Computed values

At the r2SCAN meta-GGA level, Ca6Sn2NF (Fm-3m) shows a gap slope with pressure of -27.9 meV/GPa, a computed gap slope with log volume of 1.41 eV, a computed least direct gap slope with log volume of 1.41 eV and a hydrostatic bulk modulus of 50.4 GPa.
At the r2SCAN+rVV10 level, C₂H₇AgN₆O (P2₁/c) shows a gap slope with pressure of -104 meV/GPa, a computed gap slope with log volume of 2.23 eV, a computed least direct gap slope with log volume of 2.23 eV and a hydrostatic bulk modulus of 21.5 GPa.